First-principles data

At the r²SCAN+rVV10 level, the AlTaO4(001) [Pbcn]/InPS4(100) [I-4] interface shows a W_sep of 0.252 J/m^2, a shortest interfacial contact distance of 2.17 Å and an interface dipole (ID) of -0.0319 eV. According to r²SCAN+rVV10 with HSE06 band edges, P-3m1 MgCl2(0001) on P42/nmc HfO2(101) has a valence band lineup (MgCl2 measured from HfO2) of -1.25 eV and a conduction band lineup (MgCl2 measured from HfO2) of -0.552 eV. According to r²SCAN+rVV10 with HSE06 band edges, a BaB2Se6(001) [Cmce]/Si(110) [Fd-3m] heterostructure, coincidence cell 3 has a valence band lineup (BaB2Se6 measured from Si) of -0.449 eV and a conduction band lineup (BaB2Se6 measured from Si) of 1.03 eV. At the r²SCAN+rVV10 with HSE06 band edges level, an In2Se3(10-10) [P6_1]/RbLaO2(0001) [R-3m] heterostructure shows a valence band lineup (In2Se3 measured from RbLaO2) of -0.776 eV and a conduction band lineup (In2Se3 measured from RbLaO2) of -3.66 eV. At the r²SCAN+rVV10 level, Ba3P2 [Pnma] (no spin) shows a formation enthalpy of -1.2 eV/atom. Experimentally, Ba3P2 (phase not stated) has a formation enthalpy of -118 kcal/mol (298 K). According to r²SCAN+rVV10 with HSE06 band edges, I-42d CuAlS2(103) on Fm-3m CaO(100) has a valence band lineup (CuAlS2 measured from CaO) of 0.0968 eV and a conduction band lineup (CuAlS2 measured from CaO) of -2.08 eV. According to r²SCAN+rVV10 with HSE06 band edges, a SiS2(010) [Ibam]/KZnF3(100) [Pm-3m] heterostructure has a valence band lineup (SiS2 measured from KZnF3) of 0.243 eV and a conduction band lineup (SiS2 measured from KZnF3) of -2.26 eV. According to r²SCAN+rVV10, P-3m1 La2O2Se(0001) on Fd-3m Ge(111) has a W_sep of 0.355 J/m^2, a shortest interfacial contact distance of 1.88 Å and an interface dipole (ID) of -2.06 eV. At the r²SCAN+rVV10 level, Pnma HfSi(210) on Fm-3m Cu(100) shows a W_sep of 3.08 J/m^2, a shortest interfacial contact distance of 2.34 Å and a Φ(HfSi) − Φ(Cu) of -0.484 eV. According to r²SCAN+rVV10, Pm-3n Mo3Si(111) on P63/mmc TaS2(0001), fit 2 has a W_sep of 2.44 J/m^2, a shortest interfacial contact distance of 2.33 Å and a Φ(Mo3Si) − Φ(TaS2) of -2.09 eV. According to r²SCAN+rVV10, the MoS2(0001) [P6_3/mmc]/SrN2O6(111) [Pa-3] interface has a W_sep of 0.201 J/m^2, a shortest interfacial contact distance of 3.08 Å and an interface dipole (ID) of 0.00522 eV. According to r²SCAN+rVV10, the AuZn(110) [Pm-3m]/As2Se3(010) [P2_1/c] interface has a shortest interfacial contact distance of 2.71 Å and an interface dipole (ID) of 0.195 eV. At the r²SCAN+rVV10 level, P4132 Ta3Al2C(110) on R-3m RbDyS2(0001) shows a shortest interfacial contact distance of 3.31 Å and an interface dipole (ID) of 2.47 eV. According to r²SCAN+rVV10 with HSE06 band edges, a CdS(111)A [F-43m]/Ag2BaSnSe4(010) [I222] heterostructure has a valence band lineup (CdS measured from Ag2BaSnSe4) of -1.95 eV and a conduction band lineup (CdS measured from Ag2BaSnSe4) of -0.713 eV. At the r²SCAN+rVV10 with HSE06 band edges level, R-3m Sr3V2O8(0001) on P-3m1 MgCl2(0001) shows a valence band lineup (Sr3V2O8 measured from MgCl2) of 3.59 eV and a conduction band lineup (Sr3V2O8 measured from MgCl2) of 1.82 eV. At the r²SCAN+rVV10 level, Pm-3m NiAl(110) on Cmc21 Ag5SbS4(010) shows a shortest interfacial contact distance of 2.25 Å and an interface dipole (ID) of -0.825 eV. At the r²SCAN+rVV10 level, P-3m1 HfTe2(0001) on R-3 ZnTiO3(0001) (remark: this method failed a lab check: work of separation) shows a W_sep of 0.447 J/m^2. At the r²SCAN+rVV10 with HSE06 band edges level, R3m GeTe(11-20) on I4/mmm Ba2ZrO4(110), fit 2 shows a valence band lineup (GeTe measured from Ba2ZrO4) of 2.93 eV and a conduction band lineup (GeTe measured from Ba2ZrO4) of -0.978 eV. According to r²SCAN+rVV10, I4/mmm VNi3(101) on F-43m AlAs(110), fit 2 (remark: this method failed a lab check: work of separation) has a W_sep of 3.40 J/m^2. At the r²SCAN+rVV10 with HSE06 band edges level, Cu(110) [Fm-3m]/NdCuS2(001) [P2_1/c] (remark: this method failed a lab check: a barrier's change between two metals on one substrate; 4f levels left out) shows an n-type Schottky barrier of 0.576 eV and a p-type Schottky barrier of 1.49 eV. At the r²SCAN+rVV10 with HSE06 band edges level, a La3TaO7(110) [Cmcm]/MgBr2(0001) [P-3m1] heterostructure shows a valence band lineup (La3TaO7 measured from MgBr2) of 0.494 eV and a conduction band lineup (La3TaO7 measured from MgBr2) of -0.0379 eV. At the r²SCAN+rVV10 with HSE06 band edges level, a Cu2ZnSiS4(010) [Pmn2_1]/ZrO2(101) [P4_2/nmc] heterostructure, coincidence cell 2 shows a valence band lineup (Cu2ZnSiS4 measured from ZrO2) of 2.75 eV and a conduction band lineup (Cu2ZnSiS4 measured from ZrO2) of -0.246 eV. At the r²SCAN+rVV10 level, the Ag(111) [Fm-3m]/W(111) [Im-3m] interface, coincidence cell 3 shows a W_sep of 2.78 J/m^2, a shortest interfacial contact distance of 2.69 Å and a Φ(Ag) − Φ(W) of 0.139 eV. According to r²SCAN+rVV10 with HSE06 band edges, Nb(111) [Im-3m]/ZrO2(111) [Fm-3m], coincidence cell 2 (remark: this method failed a lab check: a barrier's change between two metals on one substrate) has an n-type Schottky barrier of 0.924 eV and a p-type Schottky barrier of 4.07 eV.